DFT results

crystal  system  functional  remark  result
clean Si(001)-2×1  band of the As-H stretch of AsH2 bonded to Ge (the lower in wavenumber of 2 such; one mode per cell) at the reacting site after the step AsH3(g) → AsH2* + H* (at neighbouring atoms of two dimers in one row (bare Ge and bare Ge)), 2.4 nm² cell  rev-vdW-DF2  not checked against measurements; the product may have lower forms  infrared intensity (per cell, field normal to the surface) 1.8 km/mol
α-cristobalite SiO2(101) slab bearing 4.9 single silanols (≡Si-OH) per square nanometer of surface  band of the symmetric Si-O stretch of O bonded to C and Si (mixed with the skeletal bend at Si bonded to C and three O; the higher in wavenumber of 2 such; one mode per cell) at the reacting site after the step O-H* + SiPh(OMe)3 → O-SiPh(OMe)2* + MeOH, 1.6 nm² per periodic cell  rev-vdW-DF2  not checked against measurements; the product may have lower forms  infrared intensity (per cell, field normal to the surface) 30 km/mol
(0001)-oriented β-Si3N4 with 6.0 NH2 and 6.0 NH surface species per nm²  band of the twist of NH2 bonded to Hf and Si (mixed with the wag of NH2 bonded to Hf and Si; 2 modes per cell) at the reacting site before the step N-HfCl3* + NH3 → N-HfCl2(NH2)* + HCl (earlier: HfCl4 binds at N-H and loses Cl as HCl), 1.5 nm² per periodic cell  PBEsol  not checked against measurements; rough, from few k-points  infrared intensity (per cell, summed over both in-plane directions) 220 km/mol